First-principles data

When the (001) surface of BaCuAs in P213 (13.2 Å film) is calculated with AM05, the VBM depth below vacuum is 2.47 eV.
We ran r2SCAN on the (010) surface of LaCO in C2/m (5.9 Å film) and found that its VBM depth below vacuum is 4.44 eV.
When the (100) surface plane of Li5CuO4 in P-1 (9.9 Å thick film) is calculated with HISS, the VBM depth below vacuum is 5.97 eV.
When a two-dimensional crystal of 1T-HfSe2 (layer count 2) is calculated with rev-vdW-DF2, the VBM depth below vacuum is 5.67 eV.
We ran optB88-vdW on the (11-20) surface plane of KLiPdCl6 in P312 (9.4 Å thick film) and found that its VBM depth below vacuum is 7.40 eV.
We ran PBEsol on the (11-20) surface plane of KBiSSe in R3m (4.2 Å thick film) and found that its VBM depth below vacuum is 4.52 eV.
When a two-dimensional crystal of W3Mo2S5Se5 in Cm (layer count 2) is calculated with HISS (remark: doubtful), the VBM depth below vacuum is 5.64 eV.
When a sheet of PbO in P63mc (4 layers) is calculated with r2SCAN (remark: doubtful), the VBM depth below vacuum is 4.24 eV.
We ran r2SCAN on the (11-20) surface of LuTeH in P-6m2 (9.6 Å film) and found that its VBM depth below vacuum is 5.02 eV.
When the (11-20) surface of YScCS in R3m (3.6 Å film) is calculated with WC, the VBM depth below vacuum is 3.34 eV.
When the (100) surface plane of LiInS2 in Pna21 (13.8 Å thick film) is calculated with MVS, the VBM depth below vacuum is 6.33 eV.
When a two-dimensional crystal of Sb2SSeTe in Cm (layer count 2) is calculated with rVV10 (remark: doubtful), the VBM depth below vacuum is 5.66 eV.
We ran BLYP on the (010) surface plane of MgCd5Te6 in Cm (20.6 Å thick film) and found that its VBM depth below vacuum is 5.10 eV.
We ran SOGGA on the (100) surface plane of Ag2InGaSe2Te2 in C2 (15.6 Å thick film) and found that its VBM depth below vacuum is 5.24 eV.
We ran LDA on the (100) surface plane of Mg2Zn3S5 in Imm2 (7.7 Å thick film) and found that its VBM depth below vacuum is 6.26 eV.
We ran PBEsol on the (010) surface of Ga4N2PAs in Cm (7.1 Å film) and found that its VBM depth below vacuum is 5.16 eV.
When the (010) surface plane of MgCd2S3 in Immm (10.7 Å thick film) is calculated with BEEF-vdW, the VBM depth below vacuum is 5.46 eV.
We ran HISS+SOC on the (010) surface plane of Cd5S2SeTe2 in Cm (6.5 Å thick film) and found that its VBM depth below vacuum is 6.20 eV.
When a two-dimensional crystal of Zr2Se3Te is calculated with LDA, the VBM depth below vacuum is 5.48 eV.
When a two-dimensional crystal of SnPtS2Se2 in Cm (number of layers: 1) is calculated with optB86b-vdW (remark: doubtful), the VBM depth below vacuum is 5.53 eV.
When the (100) surface plane of Ga6PAs5 in C2 (6.0 Å thick film) is calculated with HSE12, the VBM depth below vacuum is 5.68 eV.
We ran HISS+SOC on a sheet of In2HfSe3 in P21/m (2 layers) and found that its VBM depth below vacuum is 4.40 eV.
We ran HSE06 on a sheet of GeGaSbSe (remark: doubtful) and found that its VBM depth below vacuum is 5.39 eV.
When Ce_Th in a sheet of Th2S2SeH2 (x_Ce = 12.5%) is calculated with r²SCAN+D4 (remark: doubtful), the VBM depth below vacuum is 7.52 eV.
We ran r2SCAN on the (100) surface plane of Cd3Zn2SeTe4 in Imm2 (8.8 Å thick film) and found that its VBM depth below vacuum is 5.49 eV.
When the (11-20) surface plane of CdSnO3 in R3c (5.5 Å thick film) is calculated with PBEsol+D3, the VBM depth below vacuum is 5.96 eV.
We ran r²SCAN+D3(BJ) on the (010) surface of alpha-HGaO2 in Pnma (4.5 Å film) and found that its VBM depth below vacuum is 8.75 eV.
We ran r2SCAN on the (010) surface plane of TiWO5 in Cm (9.4 Å thick film) and found that its VBM depth below vacuum is 6.81 eV.
When a two-dimensional crystal of Sn3S4Se2 in R3 (layer count 3) is calculated with rVV10 (remark: doubtful), the VBM depth below vacuum is 6.15 eV.
We ran HSEsol on the (11-20) surface of Cd3Zn2S2Se3 in R3m (4.1 Å film) and found that its VBM depth below vacuum is 6.54 eV.
We ran r2SCAN on the (100) surface plane of Zr2N2O in C2/m (9.5 Å thick film) and found that its VBM depth below vacuum is 4.31 eV.
When a sheet of La2GeI2 in P-3m1 (1 layer) is calculated with rVV10, the VBM depth below vacuum is 4.96 eV.